Computed values

At the rev-vdW-DF2 level, the (110) Mo4W5Ta surface (space group P4/mmm) (d_slab = 6.7 Å) (remark: doubtful: it includes the strain energy of another functional's geometry) shows a surface energy of 3.52 J/m2.
At the PET-OMat-S (machine-learned potential) level, the (110) surface of InNiGe (space group F-43m) (8.4 Å film) shows a surface energy of 0.83 J/m2.
At the HSE06 level, the (100) AgBa2O4 surface (space group I4/mmm) (d_slab = 10.3 Å) (remark: doubtful: it includes the strain energy of another functional's geometry) shows a surface energy of 0.79 J/m2.
According to optB88-vdW, the (110) ZrHf4C2N3 surface (space group C2/m) (d_slab = 9.1 Å) (remark: doubtful: it includes the strain energy of another functional's geometry) has a surface energy of 3.49 J/m2.
According to vdW-DF3-opt1, the (101) ZnSr4 surface (space group I4/m) (d_slab = 14.9 Å) (remark: doubtful: it includes the strain energy of another functional's geometry) has a surface energy of 0.57 J/m2.
According to PBEsol, the (10-10) Cu3La2Si surface (space group P6_3/mmc) (d_slab = 9.5 Å) has a surface energy of 1.09 J/m2.
At the optB88-vdW level, the (11-20) Ta10Ge7 surface (space group P-31m) (d_slab = 7.7 Å) (remark: doubtful: it includes the strain energy of another functional's geometry) shows a surface energy of 1.97 J/m2.
According to PBEsol, the (100) Zn4HgS3Se2 surface (space group Imm2) (d_slab = 7.9 Å) has a surface energy of 0.40 J/m2.
According to vdW-DF-cx, the (100) AlGaZn2Ca surface (space group Imm2) (d_slab = 8.1 Å) (remark: doubtful: it includes the strain energy of another functional's geometry) has a surface energy of 1.37 J/m2.
At the r2SCAN+D3(BJ)-ATM level, the (010) TaKO3 surface (space group C2/c) (d_slab = 10.6 Å) (remark: doubtful: it includes the strain energy of another functional's geometry) shows a surface energy of 0.80 J/m2.
At the PBEsol level, the (100) Ga4InAs2Sb3 surface (space group I-4m2) (d_slab = 6.4 Å) shows a surface energy of 0.57 J/m2.
According to r2SCAN, the (100) BiAlSr2O6 surface (space group I4/m) (d_slab = 8.3 Å) has a surface energy of 1.27 J/m2.
At the r2SCAN level, the (110) surface of TiTaNb2N4 (space group P4mm) (10.8 Å film) shows a surface energy of 1.41 J/m2.
At the PET-OMAD-S (machine-learned potential) level, the (10-10) In3Ag2RhLa3 surface (space group P-62m) (d_slab = 13.0 Å) shows a surface energy of 0.81 J/m2.
At the BLYP+D3 level, the (100) surface of HgZnSe2 (space group Pna21) (10.7 Å film) (remark: doubtful: it includes the strain energy of another functional's geometry) shows a surface energy of 0.49 J/m2.
According to HSE06, the (001) surface of PBr5 (space group Pbcm) (8.4 Å film) (remark: doubtful: it includes the strain energy of another functional's geometry) has a surface energy of 0.05 J/m2.